Computed values

crystal & case & functional & As-S distance [Å] \\
\hline
gaseous As(SH) & name: (sulfanyl)arsenic & ωB97X-D3(BJ) & 2.194 \\